Simulation summary

Q: What does rev-vdW-DF2 give for the reaction MoHO2Br* + H* → MoO2Br* + H2* on Mo(110) (remark: this method missed its lab check)?
A: The activation barrier from the separately adsorbed reactants is 1.17 eV.

Q: What does RPBE//rev-vdW-DF2 give for the conversion of adsorbed RuO(OH) and adsorbed hydrogen into adsorbed RuO and adsorbed H$_{2}$O on Ru(10$\bar{1}$1) (remark: the saddle is only one stage's, and another may be higher; DFT didn't follow the whole path)?
A: The activation barrier from the separately adsorbed reactants is 1.09 eV.